DFT results

compound, symmetry, system, theory, remark, defect formation enthalpy ΔH_f [eV]
Bi2Sb2Se3Te3, "Cm, no. 8", "neutral Se vacancy (site 2 of 3), 30-atom cell, chemical potentials of the pure elements", PET-OMAD-S (machine-learned potential), doubtful: it includes the strain energy of another functional's geometry, 2.06
beryllium cobalt oxide (BeCo2O3), "Imm2, no. 44", "neutral O vacancy (next to 1 Be), 30-atom cell, chemical potentials of the pure elements", PBE, -, 3.81